Calculated properties

wurtzite-structure Zn0.67Mg0.33O with 4.17% cation-site occupancy by indium and 2.08% charge-compensating metal-site vacancies (unstressed single-domain crystal, disorder represented by a single Zn29Mg16In2O48 quasirandom cell) was studied in HSE06 (remark: not checked against measurements), where its piezoelectric stress coefficient e31 equals -0.44 C m⁻², its piezoelectric stress coefficient e15 equals -0.39 C m⁻² and its clamped-film piezoelectric coefficient e31,f equals -2.20 C m⁻².